Computed values

LDA on r²SCAN+rVV10 geometries predicts that a free-standing (01-12) film of 8 cation layers cut from α (corundum, R-3c) Ga2O3 (indexed on a 5.0 × 5.0 × 13.4 Å cell, with 3 H2O taken up on each face per 27 Å² cell) (remark: the same calculation in r2SCAN+rVV10 missed its lab check) has a γ_surf (mean of both faces, relative to the crystal and free H2O at 0 K) of -1.24 J/m² and a binding energy per adsorbed H2O relative to the pristine film (negative for favorable binding) of -1.571 eV.
r²SCAN+rVV10 predicts that a freestanding HfO2 membrane with (100) faces and 6 cation layers, derived from the polar oIII polymorph (Pca2_1) (polar c axis, coverage of 1 HCl per 25 Å² on each face) (remark: not checked against measurements) has a γ_surf (mean of both faces, relative to the crystal and free HCl at 0 K) of 0.86 J/m², an energy with respect to the bulk monoclinic (P21/c) phase and isolated HCl at 0 K of 271.2 meV per cation, an energy of the uncleaved crystal above the bulk monoclinic phase (space group P21/c) of 44.8 meV per cation and a binding energy per adsorbed HCl relative to the pristine film (negative for favorable binding) of -1.774 eV.
one-shot HSE06 on r²SCAN+rVV10 orbitals and geometries predicts that a free-standing (100) film of 6 cation layers cut from antipolar orthorhombic (Pbca) Hf0.5Zr0.5O2 (indexed on a 10.0 × 5.2 × 5.1 Å cell, Hf and Zr in alternate planes, bare) (remark: not checked against measurements) has a γ_surf (mean of both faces) of 1.85 J/m², a total energy relative to the bulk m-phase (P21/c) of 564.7 meV per cation and an energy of the uncleaved crystal above the bulk monoclinic phase (space group P21/c) of 54.8 meV per cation.
RPBE//rev-vdW-DF2 gives the (131) facet of orthorhombic ScSi (Cmcm) (outer planes as cut: Sc/Sc/Si2/Sc at depths of 0.0/1.4/1.7/2.1 Å, axes: 4.0 × 9.9 × 3.7 Å) (remark: not checked against measurements) a γ_surf (at mid-range chemical potentials) of 1.78 J/m².
LDA on r²SCAN+rVV10 geometries predicts that an isolated slab with 8 metal-atom layers built from bulk P21/c ZrO2 in the (001) orientation (relaxed in-plane lattice parameters, as-cut surface areas, clean surfaces) (remark: not checked against measurements) has a γ_surf (mean of both faces) of 1.66 J/m², a total energy relative to the bulk m-phase (P21/c) of 347.1 meV per cation and an absolute value of the vacuum-level discontinuity across the film of 0.00 eV.
GGA-PBEsol predicts that the (701) surface of Cu (Fm-3m) (unreconstructed, vicinal to (100)) (remark: not checked against measurements) has a γ_surf of 1.88 J/m². In experiments on Cu (Fm-3m), the mean surface energy is 1.7 J/m² (approximate, solid-vapour).
LDA on r²SCAN+rVV10 geometries predicts that a free-standing (110) film of 8 cation layers cut from cubic (fluorite, Fm-3m) CeO2 (at -2% biaxial strain, bare) (remark: not checked against measurements) has a γ_surf (mean of both faces, relative to the equally strained crystal) of 1.33 J/m², an energy relative to the bulk cubic (fluorite, Fm-3m) phase without strain of 414.0 meV per cation, an energy of the equally strained crystal that it was cut from relative to the bulk cubic (fluorite, Fm-3m) phase without strain of -2.7 meV per cation and an absolute value of the vacuum-level discontinuity across the film of 0.00 eV.
HSE06 on r²SCAN+rVV10 geometries gives the 3-cation-layer rutile (P42/mnm) GeO2(110) slab in vacuum (clean surface) (remark: not checked against measurements) a γ_surf (mean of both faces) of 1.14 J/m², a relative energy E_rel (bulk P42/mnm rutile = 0) of 425.2 meV per cation and an absolute value of the vacuum-level discontinuity across the film of 0.00 eV.
rev-vdW-DF2 gives the (10-11) facet of hexagonal NbSi2 (P6_422) (outer planes as cut: Si/Si/Si/NbSi at depths of 0.0/0.1/0.7/1.2 Å) (remark: not checked against measurements) a γ_surf (at mid-range chemical potentials) of 2.19 J/m², a γ_surf (Si-poor limit) of 2.26 J/m² and a γ_surf (Si-rich limit) of 2.11 J/m².
one-shot HSE06 on r²SCAN+rVV10 orbitals and geometries predicts that an unsupported w-ZnO(11-20) film (P6_3mc, 14 cation layers) (clean surface) (remark: not checked against measurements) has a γ_surf (mean of both faces) of 1.04 J/m² and an excess energy over wurtzite bulk (P63mc) of 135.1 meV per cation.
LDA on r²SCAN+rVV10 geometries gives a free-standing (001) film of 5 cation layers cut from α-PbO2-type (Pbcn) SnO2 (indexed on a 4.7 × 5.7 × 5.2 Å cell, bare) (remark: not checked against measurements) a γ_surf (mean of both faces) of 1.78 J/m², a relative energy E_rel (bulk P42/mnm rutile = 0) of 636.9 meV per cation, a bulk transformation energy from rutile (P42/mnm) to the polymorph from which the slab was cut of 36.8 meV per cation and an absolute value of the vacuum-level discontinuity across the film of 0.00 eV.
RPBE on rescaled PBEsol geometries predicts that the (11 -1 1) free surface of cubic Al (Fm-3m) (unreconstructed (100) vicinal) (remark: not checked against measurements) has a γ_surf of 0.89 J/m².